When PdAuCuIn (P-1) is calculated with PET-MAD-S 1.6 (machine-learned potential), the volume is 16 Å³/atom.